Computed values

When the W interstitial (W_i) in tetragonal Hf1 O4 Si1 (I4_1/amd) (chemical potentials referenced to the elemental phases) is calculated with r²SCAN with HSE06 band edges (remark: a lower state may be missing; not checked against measurements), the defect formation energy E^f for a mid-gap Fermi level is 7.45 eV and the ground-state defect charge for E_F − E_V = E_g/2 is 2 e.

When P on Cd's site in wurtzite CdSe (P63mc) (with the pure elements as reservoirs) is calculated with rev-vdW-DF2 with HSE06 band edges (remark: not checked against measurements), the defect formation energy E^f for a mid-gap Fermi level is 2.28 eV and the ground-state defect charge for E_F − E_V = E_g/2 is 1 e.

When Al on Zn's site in ZnTe (F-43m) (with the pure elements as reservoirs) is calculated with r²SCAN+rVV10 with HSE06 band edges (remark: not checked against measurements), the defect formation energy E^f for a mid-gap Fermi level is 0.41 eV and the ground-state defect charge for E_F − E_V = E_g/2 is 1 e.

When Rh on Si's site in β-Si3N4 (P63/m) (with the pure elements as reservoirs) is calculated with r²SCAN with HSE06 band edges (remark: not checked against measurements), the defect formation energy E^f for a mid-gap Fermi level is 7.07 eV and the ground-state defect charge for E_F − E_V = E_g/2 is -1 e.

We ran hybrid DFT (HSE06) on interstitial Mg in wurtzite ZnO (P63mc) (with the pure elements as reservoirs) (remark: a lower state may be missing; not checked against measurements) and found that its defect formation energy E^f for a mid-gap Fermi level is -1.62 eV, its ground-state defect charge for E_F − E_V = E_g/2 is 2 e and its charge-state +2 formation energy (E_F at the VB maximum) is -4.16 eV.

When a Co-for-Ga substitution (CoGa) in cubic GaAs (chemical potentials referenced to the elemental phases) is calculated with r²SCAN with HSE06 band edges (remark: not checked against measurements), the defect formation energy E^f for a mid-gap Fermi level is 1.29 eV and the ground-state defect charge for E_F − E_V = E_g/2 is -1 e.

We ran r²SCAN with HSE06 band edges on Fe on Ga's site in zinc-blende GaP (F-43m) (with the pure elements as reservoirs) (remark: not checked against measurements) and found that its defect formation energy E^f for a mid-gap Fermi level is 1.42 eV and its ground-state defect charge for E_F − E_V = E_g/2 is -1 e.

We ran hybrid DFT (HSE06) on Se on O's site in monoclinic HfO2 (P21/c) (on the 4e site with 3 Hf + 1 O neighbours at a mean 2.19 Å, with the pure elements as reservoirs) (remark: not checked against measurements) and found that its defect formation energy E^f for a mid-gap Fermi level is 6.60 eV, its ground-state defect charge for E_F − E_V = E_g/2 is 0.00 e, its charge-state +4 formation energy (E_F at the VB maximum) is -1.08 eV, its charge-state +2 formation energy (E_F at the VB maximum) is 2.08 eV, its charge-state 0 formation energy (E_F at the VB maximum) is 6.60 eV and its charge-state -2 formation energy (E_F at the VB maximum) is 17.92 eV.

We ran r²SCAN with HSE06 band edges on the W interstitial (W_i) in zinc-blende GeSi (chemical potentials referenced to the elemental phases) (remark: a lower state may be missing; not checked against measurements) and found that its defect formation energy E^f for a mid-gap Fermi level is 3.88 eV and its ground-state defect charge for E_F − E_V = E_g/2 is 0.00 e.

We ran r²SCAN with HSE06 band edges on Bi on Zr's site in ZrSiO4 (I41/amd) (with the pure elements as reservoirs) (remark: not checked against measurements) and found that its defect formation energy E^f for a mid-gap Fermi level is 8.27 eV and its ground-state defect charge for E_F − E_V = E_g/2 is -1 e.

We ran hybrid DFT (HSE06) on a B-for-C substitution (BC) in orthorhombic C1 N4 Si2 (Aea2) (chemical potentials referenced to the elemental phases) (remark: not checked against measurements) and found that its defect formation energy E^f for a mid-gap Fermi level is -0.72 eV, its ground-state defect charge for E_F − E_V = E_g/2 is -1 e, its charge-state 0 formation energy (E_F at the VB maximum) is 0.56 eV and its charge-state -1 formation energy (E_F at the VB maximum) is 2.19 eV.

When the Ta interstitial (Ta_i) in alpha-quartz GeO2 (P3_121) (chemical potentials referenced to the elemental phases) is calculated with rev-vdW-DF2 with HSE06 band edges (remark: a lower state may be missing; an unsure finite-size correction; the guest may have taken a host atom's site; not checked against measurements), the defect formation energy E^f for a mid-gap Fermi level is -2.91 eV and the ground-state defect charge for E_F − E_V = E_g/2 is 3 e.

When a Sc-for-In substitution (ScIn) in rhombohedral Ga1 In1 O4 Zn1 (R3m) (chemical potentials referenced to the elemental phases) is calculated with hybrid DFT (HSE06) (remark: a hybrid suits this metal reservoir poorly; not checked against measurements), the defect formation energy E^f for a mid-gap Fermi level is -5.01 eV, the ground-state defect charge for E_F − E_V = E_g/2 is 0.00 e and the charge-state 0 formation energy (E_F at the VB maximum) is -5.01 eV.

We ran r²SCAN with HSE06 band edges on interstitial Ni in wurtzite BeO (P63mc) (with the pure elements as reservoirs) (remark: a lower state may be missing; not checked against measurements) and found that its defect formation energy E^f for a mid-gap Fermi level is 8.53 eV and its ground-state defect charge for E_F − E_V = E_g/2 is 1 e.

We ran r²SCAN with HSE06 band edges on the As interstitial (As_i) in diamond-cubic Ge (Fd-3m) (chemical potentials referenced to the elemental phases) (remark: an unsure finite-size correction; a lower state may be missing; not checked against measurements) and found that its defect formation energy E^f for a mid-gap Fermi level is 3.88 eV and its ground-state defect charge for E_F − E_V = E_g/2 is 0.00 e.

When the Ta interstitial (Ta_i) in galena (PbS) (chemical potentials referenced to the elemental phases) is calculated with rev-vdW-DF2 with HSE06 band edges (remark: a lower state may be missing; an unsure finite-size correction; not checked against measurements), the defect formation energy E^f for a mid-gap Fermi level is 1.54 eV and the ground-state defect charge for E_F − E_V = E_g/2 is 5 e.

When the Co interstitial (Co_i) in B3 AlAs (chemical potentials referenced to the elemental phases) is calculated with hybrid DFT (HSE06) (remark: a lower state may be missing; a hybrid suits this metal reservoir poorly; not checked against measurements), the defect formation energy E^f for a mid-gap Fermi level is 0.78 eV, the ground-state defect charge for E_F − E_V = E_g/2 is 1 e, the charge-state +1 formation energy (E_F at the VB maximum) is -0.27 eV and the charge-state 0 formation energy (E_F at the VB maximum) is 1.78 eV.

When interstitial N in 3R-MoS2 (R3m) (with the pure elements as reservoirs) is calculated with hybrid DFT (HSE06) (remark: a lower state may be missing; not checked against measurements), the defect formation energy E^f for a mid-gap Fermi level is 3.20 eV, the ground-state defect charge for E_F − E_V = E_g/2 is -1 e, the charge-state 0 formation energy (E_F at the VB maximum) is 3.24 eV and the charge-state -1 formation energy (E_F at the VB maximum) is 3.86 eV.

When a Mo-for-Sc substitution (MoSc) in monoclinic Al7 N8 Sc1 (Cm) (ordered compound, μ_i set to the pure elements) is calculated with hybrid DFT (HSE06) (remark: a hybrid suits this metal reservoir poorly; not checked against measurements), the defect formation energy E^f for a mid-gap Fermi level is 4.13 eV, the ground-state defect charge for E_F − E_V = E_g/2 is 1 e, the charge-state +3 formation energy (E_F at the VB maximum) is -1.83 eV, the charge-state +2 formation energy (E_F at the VB maximum) is -0.50 eV, the charge-state +1 formation energy (E_F at the VB maximum) is 1.44 eV and the charge-state 0 formation energy (E_F at the VB maximum) is 5.42 eV.

We ran rev-vdW-DF2 with HSE06 band edges on a S-for-F substitution (SF) in fluorite CaF2 (chemical potentials referenced to the elemental phases) (remark: not checked against measurements) and found that its defect formation energy E^f for a mid-gap Fermi level is 7.35 eV and its ground-state defect charge for E_F − E_V = E_g/2 is 0.00 e.

We ran hybrid DFT (HSE06) on interstitial Li in Dy2O3 (Ia-3) (with the pure elements as reservoirs) (remark: a lower state may be missing; the guest's 4f shell is frozen; not checked against measurements) and found that its defect formation energy E^f for a mid-gap Fermi level is -0.89 eV, its ground-state defect charge for E_F − E_V = E_g/2 is 1 e, its charge-state +1 formation energy (E_F at the VB maximum) is -3.63 eV and its charge-state 0 formation energy (E_F at the VB maximum) is 1.37 eV.

When an O-for-N substitution (ON) in monoclinic Al7 In1 N8 (Cm) (ordered alloy, Wyckoff 4b, NN: 3 Al + 1 In, d_avg = 1.92 Å, Δμ_i = 0 vs. pure elements) is calculated with rev-vdW-DF2 with HSE06 band edges (remark: not checked against measurements), the defect formation energy E^f for a mid-gap Fermi level is -2.71 eV and the ground-state defect charge for E_F − E_V = E_g/2 is 1 e.

We ran rev-vdW-DF2 with HSE06 band edges on a B-for-Se substitution (BSe) in 2H-MoSe2 (chemical potentials referenced to the elemental phases) (remark: not checked against measurements) and found that its defect formation energy E^f for a mid-gap Fermi level is 3.05 eV and its ground-state defect charge for E_F − E_V = E_g/2 is -1 e.

When a Ta-for-Sr substitution (TaSr) in cubic SrTiO3 (Pm-3m) (chemical potentials referenced to the elemental phases) is calculated with rev-vdW-DF2 with HSE06 band edges (remark: not checked against measurements), the defect formation energy E^f for a mid-gap Fermi level is -0.34 eV and the ground-state defect charge for E_F − E_V = E_g/2 is 3 e.